{"formula": "In-Ga-Zn oxide (amorphous, 1:3:6 metal atomic ratio)", "case": "O atom (neighbours Ga at 1.82 Å (which has 4 O), Zn at 1.92 Å (2 O), In at 2.07 Å (5 O); 3.2 Å from the defect) at an O vacancy (charge +1; the missing O was bonded to 1 Ga and 3 Zn; nearest metals Zn at 1.7 Å, Zn at 1.7 Å, Zn at 2.5 Å, Ga at 2.8 Å and Zn at 3.1 Å)", "xc": "r2SCAN", "remark": "a learned potential made the glass; this form is never the stable one in HSE06", "net s spin on the atom (in its PAW sphere) [electrons]": 0.005, "net p spin on the atom (in its PAW sphere) [electrons]": 0.038}
{"formula": "HF-modified Si(100) (6.8 HF nm⁻² added to the bare p(2×2) buckled-dimer surface)", "case": "recoil ejection of SiF3 from the surface, single trajectory, recoil energy 4.895 eV, whole SiF3 group kicked along the outward surface normal, 1 Si–Si bond to the surface, group's Si atom 1.17 Å below the topmost atom, 1.18 nm² cell, 0 K", "xc": "r2SCAN molecular dynamics", "gain in potential energy (at 16.3 fs) [eV]": 0.65, "gain in potential energy (at 34.3 fs) [eV]": 1.51, "gain in potential energy (at 53.8 fs) [eV]": 2.41, "gain in potential energy (at 82.3 fs) [eV]": 3.42, "gain in potential energy (at 122.8 fs) [eV]": 3.91}
{"formula": "GaMe3 adsorbed on hydroxylated monoclinic ZrO2(-111), with 4.5 bridging OH per nm²", "case": "molecularly adsorbed at 0.75 per nm²", "xc": "r2SCAN+rVV10", "remark": "not checked against measurements; a bond of the surface opens", "adsorption energy (negative if bound) [eV]": -1.37}
{"formula": "gas-phase reaction GeCl4(NHMe2) → GeCl4 + HNMe2", "xc": "CCSD(T)//PBE0-D3(BJ)", "remark": "not checked against measurements", "bond dissociation enthalpy at 298 K [kJ/mol]": 31.0}
{"formula": "monoclinic hafnium oxide", "sg": "#14", "case": "Cr_Hf, charge -2, spin 2, about C1 symmetry, nucleus: O with 3 Hf at 2.05 to 2.13 Å, 3.31 Å from the atom with the most spin", "xc": "HSE06", "principal ¹⁷O hyperfine value (smallest in size) [MHz]": -0.64, "principal ¹⁷O hyperfine value (middle in size) [MHz]": -0.66, "principal ¹⁷O hyperfine value (largest in size) [MHz]": -2.21, "core-polarization part of the isotropic ¹⁷O hyperfine coupling [MHz]": 0.20}
{"formula": "In-Ga-Zn oxide (amorphous, 1:3:2 metal atomic ratio)", "case": "O atom (bonded to 1 In, 1 Ga and 2 Zn; 2.72 Å from the defect) at interstitial H (charge +1; as a hydroxyl; nearest metals Zn at 2.4 Å, In at 2.4 Å, Zn at 2.5 Å, Zn at 2.7 Å and Zn at 2.7 Å)", "xc": "r2SCAN", "remark": "such values missed their lab check; a learned potential made the glass; the sign means little, as η is near 1", "quadrupole coupling C_Q of ¹⁷O [MHz]": -2.87, "field-gradient asymmetry η": 0.94}
{"formula": "an extra F atom in amorphous Ru50Ta50", "case": "in one cell, at the most stable site, with nearby atoms Ta 2.12, Ta 2.17, Ta 2.21, Ta 2.23 Å away", "xc": "r2SCAN", "remark": "a learned potential made the glass", "Bader charge of F [e]": -0.85, "rough partial volume of F [Å³]": 8.4, "largest displacement of a host atom (one of Ta) [Å]": 0.50}
{"formula": "the gas-phase reaction LiI → Li + I", "xc": "PBE0-D3(BJ)", "Li-I distance to the leaving ligand in the reactant [Å]": 2.391, "total Wiberg-Mayer bond order to the leaving ligand": 0.41, "relaxed force constant of the bond that breaks [N/m]": 97, "Bader charge on the leaving ligand in the reactant [e]": -0.91, "electronic dissociation energy to unrelaxed fragments [kJ/mol]": 359}
{"formula": "gaseous ZrCpCl3⁻", "case": "doublet, anion of: trichloro(cyclopentadienyl)zirconium", "xc": "ωB97X-D3(BJ)", "shortest Zr-C distance (center to ligand) [Å]": 2.390, "longest Zr-C distance (center to ligand) [Å]": 2.560, "Zr-Cl distance (center to ligand) [Å]": 2.472, "smallest Cl-Zr-Cl angle [degrees]": 98, "largest Cl-Zr-Cl angle [degrees]": 109, "smallest Cl-Zr-Cp angle [degrees]": 109}
{"formula": "C–N bond cleavage in chemisorbed CN, leaving C and N adatoms on Cu(111)", "xc": "harmonic transition-state theory on rev-vdW-DF2", "remark": "this method missed its lab check on barriers; the surface itself rearranges", "log10 of the forward rate constant in s⁻¹ (200 °C)": -28.4, "log10 of the forward rate constant in s⁻¹ (300 °C)": -21.5, "log10 of the forward rate constant in s⁻¹ (400 °C)": -16.6}
{"formula": "V_O near the orthorhombic Hf0.5Zr0.5O2(100)/amorphous SiO2 interface", "case": "distance to interface 2 = 3.3 Å, in a-SiO2, Si coordination number 2", "xc": "HSE06", "remark": "one site in one model", "net spin moment (charge state +1) [μB]": 1, "shortest distance across the vacancy, Si-Si (charge state +1) [Å]": 2.99, "largest Hirshfeld spin of one atom, on Si (charge state +1) [μB]": 0.33}
{"formula": "the aqueous reaction H2O2 + GeH(OH)(GeH3)2 → H2O + GeH(OOH)(GeH3)2", "case": "undissociated molecules at 1 mol/L in pure water, no explicit solvent", "xc": "ωB97M-V/C-PCM//B3LYP-D4", "remark": "checked against only a few measurements", "Gibbs energy of reaction at 25 °C [kJ/mol]": 5.8}
{"formula": "α-quartz silica", "case": "N_O–Zr_Si, q = +1, point group C1", "xc": "HSE06 at r2SCAN's lattice", "remark": "the structure may be metastable in r2SCAN", "bond length N-O (at the defect) [Å]": 1.437}
{"formula": "Cl_O defect in a-In-Ga-Zn-O with a cation ratio of In:Ga:Zn = 5:1:6", "case": "per-site values, averaged", "xc": "r2SCAN", "remark": "a learned potential made the glass; not checked against measurements; some sites trap no further electrons; some of its traps are shallow in r2SCAN, and may ionise in a larger cell", "transition level below conduction band (+1/-1) [eV]": -1.10}
{"formula": "clean W(110)", "case": "reaction [C5H14NSi]* + Hf(NMe2)4 → NMe2* + [C5H14NSi]Hf(NMe2)3* (Hf(NMe2)4 = tetrakis(dimethylamido)hafnium) at a full inhibitor layer of (dimethylamino)trimethylsilane (bound by SiMe3(NMe2) → SiC5H14N* + ½ H2; 2.0 per nm²), 1.48 nm² of surface per supercell", "xc": "r2SCAN+rVV10", "Bader charge of the reacting W atom at the transition state [e]": 0.31, "Bader charge of the reacting Hf atom at the transition state [e]": 2.40}
{"formula": "gaseous CuCp(C2Me2)", "case": "name: (2-butyne)(cyclopentadienyl)copper", "xc": "B2GP-PLYP-D3(BJ)//ωB97X-D3(BJ)", "remark": "not checked against measurements", "vertical ionization energy [eV]": 7.04, "adiabatic ionization energy [eV]": 6.99}
{"formula": "subsurface interstitial P under the Ni/Si-terminated NiSi(111) surface", "case": "axes b < a < c, 1.3 P atoms/nm², most stable site up to 2.15 Å deep", "xc": "RPBE on rescaled rev-vdW-DF2 geometries", "remark": "the same calculation in rev-vdW-DF2 missed its lab check on pure metals; metastable, as a structure with a displaced host atom lies over 1 eV lower", "absorption energy (P taken from gaseous PH3 minus 3/2 H2, negative if exothermic) [eV]": 2.37, "energy relative to P on the surface [eV]": 3.26}
{"formula": "wurtzite gallium nitride", "case": "F_N, net spin moment: 0 μB for charge +2, 1 μB for charge +1", "xc": "HISS", "remark": "one charge is never the lowest (negative U); this method missed its lab check", "transition level above valence band (+2/+1) [eV]": 3.39, "transition level below conduction band (+2/+1) [eV]": 0.66}
{"formula": "splitting of Al(CH3)2Cl* into Al(CH3)Cl* + CH3* on the mixed aluminum/nickel-terminated NiAl(110) surface", "xc": "r2SCAN+rVV10//rev-vdW-DF2", "remark": "the same calculation in rev-vdW-DF2 missed its lab check", "activation barrier from the adsorbed reactant [eV]": 0.26, "energy of the transition state relative to the gas-phase reactant [eV]": -1.02}
{"formula": "hydrogen-occupied oxygen vacancy (one H) in a-In-Ga-Zn-O, metal atomic ratio In:Ga:Zn = 1:1:4", "case": "Fermi level at E_c, μ referenced to ½E[O2] and ½E[H2]", "xc": "HSE06 (relaxed in HSE06)", "remark": "a learned potential made the glass; not checked against measurements", "standard deviation over sites of the formation energy (charge +1) [eV]": 0.34}
{"formula": "an isolated pair of neutral Li and Ti atoms", "case": "lowest electronic state found, relative to the separate atoms", "xc": "scalar-relativistic MP2", "remark": "not checked against measurements", "interaction energy (0.7 Å apart) [eV]": 73.02, "interaction energy (0.8 Å apart) [eV]": 47.02, "interaction energy (0.9 Å apart) [eV]": 30.01, "interaction energy (1 Å apart) [eV]": 19.19, "interaction energy (1.1 Å apart) [eV]": 12.52, "interaction energy (1.2 Å apart) [eV]": 8.521}
{"formula": "low-k organosilicate glass (SiCOH) with a 2:3 CH3:Si ratio (Si27C18O45H54 supercell)", "case": "reaction Si-O + HBr → Si-Br + H-O of one molecule with one Si-O bond, transition state for attack on a representative 1.62 Å Si–O bond, attacked Si coordinated by 4 O, leaving O by 2 Si at 139° to that bond", "xc": "r2SCAN+rVV10", "remark": "the glass is a bond-switching model", "distance from the attacked Si to the leaving O [Å]": 1.84, "distance from the attacked Si to the molecule's Br [Å]": 2.69, "distance from the molecule's Br to the transferred H [Å]": 2.01, "distance from the leaving O to the transferred H [Å]": 1.01}
{"formula": "amorphous SiBCN containing 8 atomic percent hydrogen (modeled as Si28B24N54C8H10)", "case": "one HF molecule, energetically preferred site in one glass model, centered 2.51 Å from the nearest atom of the unperturbed network, closest approach H–N at 1.53 Å", "xc": "rev-vdW-DF2 on r2SCAN+rVV10 geometries", "remark": "not checked against measurements; the glass is a bond-switching model; for the intact gas, which may also react with the glass", "solution energy (from the free gas, negative if bound) [eV]": -0.84}
{"formula": "Ce-doped polar orthorhombic Hf0.5Zr0.5O2 (Pca2₁) with Ce on 25% of cation sites", "case": "zero pressure, one Hf12Zr12Ce8O64 SQS", "xc": "r2SCAN+rVV10", "mean Born effective charge of Ce [e]": 5.55, "mean Born effective charge of Hf [e]": 5.37, "mean Born effective charge of Zr [e]": 5.46, "mean Born effective charge of O [e]": -2.72}